{"compound": "tetragonal Nb₂Co₃Al₃", "space_group": "P4mm", "system": "+1.5% uniaxial strain along [110]", "method": "PET-MAD-S 1.6 (machine-learned potential)", "ΔE vs. the undeformed cell [meV atom⁻¹]": 2.619, "axial stress under uniaxial loading (tensile positive) [GPa]": 3.990}
{"compound": "half-Heusler YNiBi", "space_group": "F-43m", "system": "-1% biaxial strain in the (001) plane", "method": "PET-OMat-S+D3(BJ) (machine-learned potential)", "ΔE vs. the undeformed cell [meV atom⁻¹]": 2.907, "mean biaxial stress (tension positive) [GPa]": -2.176}
{"compound": "triclinic C₂₀H₁₆Br₂", "space_group": "P1̄", "system": "-0.8% biaxial strain in the (001) plane", "method": "r2SCAN+D3(BJ)", "ΔE vs. the undeformed cell [meV atom⁻¹]": 0.106, "mean biaxial stress (tension positive) [GPa]": -0.191}
{"compound": "delafossite LaCuO₂", "system": "-1.5% biaxial strain in the (11-20) plane", "method": "PET-MAD-S 1.6+D3(BJ) (machine-learned potential)", "ΔE vs. the undeformed cell [meV atom⁻¹]": 4.553, "mean biaxial stress (tension positive) [GPa]": -2.792}
{"compound": "hexagonal Ga₄SiC₄", "space_group": "P6₃mc", "system": "-0.75% biaxial strain in the (0001) plane", "method": "r2SCAN", "remark": "doubtful: two programs disagree under PBEsol", "ΔE vs. the undeformed cell [meV atom⁻¹]": 1.977}
{"compound": "rhombohedral MgCdZn₂O₄", "space_group": "R3m", "system": "+3% biaxial strain in the (11-20) plane", "method": "PBEsol", "ΔE vs. the undeformed cell [meV atom⁻¹]": 14.16, "mean biaxial stress (tension positive) [GPa]": 6.093}
{"compound": "tetragonal GeSiO₄", "space_group": "P4̄2₁m", "system": "-0.8% biaxial strain in the (100) plane", "method": "MACE-MPA-0 (machine-learned potential)", "ΔE vs. the undeformed cell [meV atom⁻¹]": 1.711, "mean biaxial stress (tension positive) [GPa]": -3.872}
{"compound": "monoclinic Te₂O₂SeS", "space_group": "Pm", "system": "-1% biaxial strain in the (001) plane", "method": "SevenNet-l3i5+D3(BJ) (machine-learned potential)", "remark": "doubtful: it relaxed to a cell whose proportions differ from the given one's by over 8%", "ΔE vs. the undeformed cell [meV atom⁻¹]": 0.703, "mean biaxial stress (tension positive) [GPa]": -0.653}
{"compound": "tetragonal SiGe₇", "space_group": "P4̄m2", "system": "-3% uniaxial strain along [001]", "method": "GFN1-xTB (tight binding)", "ΔE vs. the undeformed cell [meV atom⁻¹]": 4.616, "axial stress under uniaxial loading (tensile positive) [GPa]": -1.986}
{"compound": "trigonal KMgBiI₆", "space_group": "P312", "system": "+1.5% biaxial strain in the (0001) plane", "method": "PBEsol", "ΔE vs. the undeformed cell [meV atom⁻¹]": 1.489, "mean biaxial stress (tension positive) [GPa]": 0.380}
{"compound": "Sn8GePb7", "space_group": "P-4", "system": "-1.6% biaxial strain in the (110) plane", "method": "PET-MAD-S 1.6 (machine-learned potential)", "ΔE vs. the undeformed cell [meV atom⁻¹]": 4.099, "mean biaxial stress (tension positive) [GPa]": -1.111}
{"compound": "Xe", "space_group": "Im-3m", "system": "+3.6% shear strain between [001] and [110]", "method": "rVV10", "ΔE vs. the undeformed cell [meV atom⁻¹]": 1.272, "shearing stress [GPa]": 0.203}
{"compound": "monoclinic Ca₄Mg₂As₂BiSb", "space_group": "Cm", "system": "-0.5% uniaxial strain along [001]", "method": "SevenNet-0 (machine-learned potential)", "ΔE vs. the undeformed cell [meV atom⁻¹]": 0.086, "axial stress under uniaxial loading (tensile positive) [GPa]": -0.201}
{"compound": "trigonal Sn₇Ge₇Si₂", "space_group": "P3m1", "system": "-1% biaxial strain in the (10-10) plane", "method": "r2SCAN", "ΔE vs. the undeformed cell [meV atom⁻¹]": 2.368, "mean biaxial stress (tension positive) [GPa]": -1.320}
{"compound": "orthorhombic Ag₂GeSTe₂", "space_group": "Cmc2₁", "system": "+0.8% uniaxial strain along [100]", "method": "PET-OMAD-S+D3(BJ) (machine-learned potential)", "ΔE vs. the undeformed cell [meV atom⁻¹]": 0.134, "axial stress under uniaxial loading (tensile positive) [GPa]": 0.203}
{"compound": "C4H8N2O2Se", "space_group": "P-1", "system": "+1% biaxial strain in the (010) plane", "method": "rVV10", "ΔE vs. the undeformed cell [meV atom⁻¹]": 0.130, "mean biaxial stress (tension positive) [GPa]": 0.250}